First-principles data

PBEsol on HSE06 geometries predicts that C on O's site next to Mg on Si's site in α-quartz SiO2 (P3221) (charge -1, spin 1/2, about C1 symmetry, nucleus: Si with 4 O at 1.60 to 1.63 Å, 2.9 Å from the atom with the most spin) (remark: the isotropic part lacks core polarization) has a Fermi-contact hyperfine coupling a for silicon-29 of -16.6 MHz and a ²⁹Si anisotropic hyperfine parameter b (with A∥ = a + 2b) of -2.64 MHz.
r2SCAN+rVV10 predicts that a shorted capacitor of tetragonal (P4mm) BaTiO3 (001) between TiN(001) electrodes (16 cation planes thick, ending in TiO2 below and BaO above, rock-salt TiN strained to fit the film, abrupt single-domain model, polarized away from the top interface, planes counted from the interface that the polarization points away from) (remark: not checked against measurements; the electrode is strained by up to 6.1%) has an out-of-plane polar cation–anion displacement δz in cation plane 13 of 0.07 Å, an out-of-plane polar cation–anion displacement δz in cation plane 14 of 0.06 Å, an out-of-plane polar cation–anion displacement δz in cation plane 15 of 0.04 Å and an out-of-plane polar cation–anion displacement δz in cation plane 16 of -0.02 Å.
r2SCAN on r2SCAN+rVV10 geometries gives carbon substituted on the hafnium site at the 180° domain wall on (010) in ferroelectric Pca2_1 Hf0.5Zr0.5O2 (with the tetragonal pattern reversed and the polar layers in register, which is locally Pbca, cations ordered in planes that alternate along c, charge 0, defect at (0, 0, 0) of the non-polar parent's cell, one defect per 53 Å² of wall) (remark: not checked against measurements; the two domains differ here, though by symmetry they shouldn't) a binding energy between defect and domain wall, Eb > 0 for attraction of -0.004 eV and an abs(ΔE) between the two domains of 0.382 eV.
ωB97X-D3(BJ) gives gaseous GeH2(CO)⁻ (doublet, anion of: carbonyldihydridogermanium) a zero-point energy of 0.522 eV, a lowest vibrational frequency in the harmonic approximation of 159 cm-1 and a harmonic wavenumber of the highest-frequency mode of 1872 cm-1.
r2SCAN+rVV10 gives AlMe3 adsorbed on bare α-Al2O3(0001) (coverage 0.73 per nm², intact) (remark: at best metastable, as a reacted form is lower in r2SCAN+rVV10) a deformation energy of the substrate of 2.24 eV, an E_def(adsorbate) of 3.58 eV, a ΔE_int of the deformed adsorbate and slab of -9.78 eV and an Ec^nl contribution to E_ads of -0.46 eV.
r²SCAN predicts that Zn-Si co-doped wurtzite AlN with 8.33% Zn and 8.33% Si on the cation sites ((0001) film at -3% biaxial strain, one quasi-random Al40Zn4Si4N48 cell, uniform polarization reversal through the layered hexagonal structure) (remark: the same calculation in r2SCAN+rVV10 missed its lab check; real films switch at far lower fields) has an intrinsic Ec from the steepest slope of the path (forward) of 56.2 MV/cm and a backward-switching intrinsic Ec, from the steepest gradient of the energy–polarization path of 57.7 MV/cm.
transition-state theory on ωB97M-V//PBE0-D3(BJ) with Lindemann falloff gives the gas-phase reaction HN(CH3)2 → CH3NCH2 + H2 (remark: this method missed its lab check on main-group rates) a log10 of the rate coefficient in s⁻¹ at 300 °C with N2 as bath gas at 100 Pa of -25.6.
optB88-vdW on rev-vdW-DF2 geometries predicts that an ordered monolayer of the carboxylic acid C11H5F17O2 (R-COOH → RCOO* + H*, R = 1H,1H,2H,2H-perfluorodecyl, H* on a surface anion) on adsorbate-free monoclinic HfO2(-111) surface (2.29 molecules per nm², 1 per cell) (remark: this kind of calculation missed its lab check; such changes were mostly too negative) has a surface-dipole contribution to the work function change on coating (vacuum-level step, no band bending) of -1.52 eV.
rev-vdW-DF2 predicts that Ru/Si-terminated CsCl-type RuSi(110) with one Ru atom replaced by Ag at a depth of 4.2 Å (remark: run without spin, though it may be magnetic) has a perpendicular height of silver measured from the outermost atoms of the clean surface of -4.23 Å, a distance of Ag from the ideal lattice position of 0.02 Å, a closest silver–silicon contact distance of 2.63 Å, a closest silver–ruthenium contact distance of 2.84 Å, an Ag Bader charge of -0.25 e and a largest atomic displacement in the host lattice of 0.16 Å.
r2SCAN with semicore states predicts that an O atom (bonded to 1 Ga and 2 Zn at 1.83 to 1.98 Å) in a-InGaZnO (In:Ga:Zn = 1:1:2) (defect-free, quenched sample 2) (remark: such values missed their lab check; a learned potential made the glass) has a C_Q (e²qQ/h) of ¹⁷O of 4.18 MHz.
B2GP-PLYP-D3(BJ)//ωB97X-D3(BJ) predicts that the gas-phase dissociative electron attachment e⁻ + Ga(MeCp)Me2 → Ga(MeCp)Me + CH3⁻ (remark: not checked against measurements) has a thermodynamic threshold (T = 0 K) of 3.16 eV.
transition-state theory on HSE06-D3(BJ)//r2SCAN+rVV10 predicts that the reaction C4H12NOSi* + H2O → C4H13NOSi + OH* at a full inhibitor layer of bis(dimethylamino)dimethylsilane (bound by SiMe2(NMe2)2 + H* → SiC4H12N* + C2H7N; 2.0 per nm²) on amorphous TiO2 with 4.1 OH per nm² (1.46 nm² cell, gas at 10 Pa) (remark: r2SCAN+rVV10 missed its lab check on layers' densities and losses; one patch of a glass that a learned potential made) has an Arrhenius desorption energy E_des of the gaseous product, T = 250 °C of 1.49 eV and a log10 of the desorption rate constant of the gaseous product in s⁻¹ at 250 °C of 6.2.
LAK predicts that IrIn2 (Fddd) (r2SCAN structure, axes a < b < c) has a ⟨vF⟩ of 6.14 ×10⁵ m/s.
r²SCAN gives an In atom (bonded to 5 O; 3.90 Å from the defect) at an O vacancy holding two H (charge 0; as two H on metals; the missing O was bonded to 2 Ga and 2 Zn; nearest metals Ga at 1.8 Å, Zn at 2.1 Å, Ga at 2.7 Å, Zn at 2.7 Å and Zn at 3.6 Å) in amorphous InGaZnO4 of low density (5.24 g/cm³) (remark: such values missed their lab check, which had only other elements; a learned potential made the glass; includes a lasting rearrangement of the glass) a ¹¹⁵In C_Q of 160 MHz and a quadrupole asymmetry parameter η of 0.52.
transition-state theory on HSE06-D3(BJ)//r2SCAN+rVV10 predicts that the reaction Ge2H6(g) + H* → GeH3* + GeH4(g) (exchange with a surface group; the two bonds swap partners) at a surface Si atom on hydrogen-covered silicon (001)-2×1 surface with a single subsurface phosphorus atom immediately under the reacting site (2.36 nm² cell) (remark: not checked against measurements; a lower path may exist; its electronic state is in doubt) has a lg(r/s⁻¹) per free surface site, gas → TS, 1 Torr, 400 °C of -8.2, a lg(r/s⁻¹) per free surface site, gas → TS, 1 Torr, 600 °C of -5.5, a lg(r/s⁻¹) per free surface site, gas → TS, 1 Torr, 800 °C of -3.8, a lg(r/s⁻¹) per free surface site, gas → TS, 1 Torr, 1000 °C of -2.6, a log10 k (s⁻¹) for barrier crossing from the adsorbed state, 400 °C of -0.8 and a log10 k (s⁻¹) for barrier crossing from the adsorbed state, 600 °C of 2.6.
PBE0-D3(BJ)//ωB97X-D3(BJ) predicts that the gas-phase dissociation MoCl(OMe) → Mo(OMe) + Cl (remark: not checked against measurements) has a bond dissociation energy (BDE) at 0 K of 4.28 eV.
B2GP-PLYP-D3(BJ)//ωB97X-D3(BJ) predicts that the gas-phase dissociative ionization e⁻ + FeCp(CO)2 → FeCp(CO) + CO⁺ + 2 e⁻ (remark: not checked against measurements; spin-contaminated) has a thermodynamic threshold (T = 0 K) of 16.29 eV.
rev-vdW-DF2 predicts that the loss of one H atom from adsorbed CH3CH2CHC to the Ru(0001) surface, leaving CH3CHCHC* and H* has a carbon-hydrogen distance in the activated complex (bond being broken) of 1.65 Å, a transition-state imaginary-mode wavenumber with immobile slab atoms, sign dropped of 904 cm-1, a transition-state net Bader charge of the adsorbate of -0.61 e and a ΔE_ZPE‡ for the forward reaction of -0.16 eV.
rev-vdW-DF2 gives OBO* on Rh(211) a net Bader charge of the adsorbate of -0.73 e, a work function change upon adsorption at one adsorbate per 1.07 nm² of 0.33 eV and a highest-frequency harmonic mode of the adsorbate of 1336 cm-1.
r2SCAN+rVV10 gives the reaction Si2H6 → SiH3* + SiH3* (dissociative adsorption) on adsorbate-free Mo(110) (1.12 nm² cell) a change in zero-point energy on adsorption, before reaction of -0.08 eV and a zero-point energy correction to the reaction energy from the separated reactants to the product of -0.12 eV.
rev-vdW-DF2//r2SCAN+rVV10 predicts that the reaction Br(g) → Br(surface) on initially clean Al(111) after adsorption of 10.9 Br atoms per nm² (0.83 nm² cell) (remark: r2SCAN+rVV10 missed its lab check; a rebuilt layer, which a real surface needn't reach) has a cumulative average reaction energy up to this coverage, starting from zero of -3.03 eV.
r²SCAN gives an O atom (bonded to 2 In and 2 Zn; 3.99 Å from the defect) at an O vacancy (charge +2; the missing O was bonded to 3 In and 1 Zn; nearest metals Zn at 1.9 Å, In at 2.3 Å, In at 2.6 Å, In at 2.7 Å and In at 3.2 Å) in amorphous indium-zinc oxide (2:1 In:Zn) (remark: such values missed their lab check; a learned potential made the glass) a C_Q (e²qQ/h) of ¹⁷O of -2.19 MHz and a quadrupole asymmetry parameter η of 0.35.
HSE06 gives Ru on Zr's site in ZrO2 (P42/nmc) a ZPL for capture of a valence-band hole (initial charge state -1) of 3.11 eV, a structural relaxation energy after a defect of charge -1 captures a hole of 0.97 eV, an average phonon energy ⟨ħω⟩ for hole trapping at a defect of charge -1 of 65 meV, a lower bound on the HR factor for hole capture at charge -1 of 14.9, a classical NMP hole-capture barrier (initial charge state -1) of 1.17 eV and an Eem (radiative h⁺ capture, initial charge -1) of 2.14 eV.
a collision-limit estimate on PBE0-D3(BJ) gives the gas-phase reaction ZrCpBr3 → ZrCpBr2 + Br (remark: not checked against measurements) an upper-bound log10 k(p→∞) at 200 °C, with k in s⁻¹ of -24.7, an upper-bound log10 k(p→∞) at 300 °C, with k in s⁻¹ of -17.3 and an upper-bound log10 k(p→∞) at 400 °C, with k in s⁻¹ of -12.0.